Simulation summary

| formula | symmetry | case | method | remark | result |
|---|---|---|---|---|---|
| Br2K2P2Zn3 | Ima2 | - | RPBE | - | harmonic average of the effective mass of holes over crystal directions 1.194 m_e |
| Si | P6_3/mmc | - | PET-OMAD-S (machine-learned potential) | - | minimum optical phonon frequency ω_min at the Γ point (imaginary modes negative) -26.57 1/cm |
| Al2O6SnSr | P4/mmm | - | DFT-PBE | - | DOS within ~0.2 eV of E_F 0.227 states/eV per atom |
| Zr2S3Se | P3m1 | - | vdW-DF-cx | - | volume per atom 22.5 Å³/atom |
| ScTaSb2Cl2 | P2/m | - | PBE+D3(BJ) | - | crystal density 6.507 g cm⁻³; average nearest-neighbour interatomic distance 2.635 Å; a-axis lattice constant 6.498 Å; b-axis length 3.140 Å; unit-cell parameter c 6.787 Å; angle β between the conventional lattice vectors a and c 95.12 degrees |
| CsFeLaO6Ta | F-43m | - | DFT-PBE | - | volume per atom 13.6 Å³/atom |
| GeO4Ti | P-42_1m | (001)-plane biaxial strain: -2.25%, cell clamped out of plane | DFT-r2SCAN | - | theoretical band gap 2.02 eV |
| PdCoSi2 | P4mm | - | DFT-PBEsol | - | crystal density 7.379 g cm⁻³; average nearest-neighbour interatomic distance 2.330 Å; a-axis lattice constant 3.166 Å; unit-cell parameter c 14.91 Å; average Co-site bond length (10 nearest neighbors) 2.525 Å |
| rock-salt TiN | Fm-3m | +1.5% biaxial strain in the (110) plane | MEAM (force field) | - | energy relative to the unstrained structure 8.437 meV atom⁻¹; average in-plane stress (σ_xx + σ_yy)/2 (tensile > 0) 9.195 GPa |
| Br2HMgNa | P2/m | - | PW91 | - | harmonic average of the effective mass of holes over crystal directions 1.222 m_e |
| Co8Mo2NbTa | P3m1 | uniaxially strained by +1% along [1-100] | DFT-r2SCAN | doubtful | volume per atom 12.7 Å³/atom |
| NbS2Te2W | P3m1 | - | DFT (LDA) | doubtful: it includes the strain energy of another functional's geometry | E_form -0.63 eV atom⁻¹ |